Calculated properties

r2SCAN+D4 gives Bi4Ag4Se7S [R3m] a mixing enthalpy with respect to R-3m AgBiSe2 and R-3m AgBiS2 of 2.408 meV/atom.